Computed values

Calculations on the recoil ejection of As from the surface of clean GaAs(110) surface (As recoil at polar 50° from the outward normal, random open azimuth, As outermost with 3 bonds to surface Ga atoms, 1.35 nm² slab cell, 0 K) with r²SCAN yield a mean As–Ga anchoring bond length, pre-kick of 2.44 Å, an atoms-in-molecules (AIM) charge on the kicked As before the impulse of -0.60 e and a pre-recoil average Bader net charge of the gallium atoms bonded to it of 0.66 e.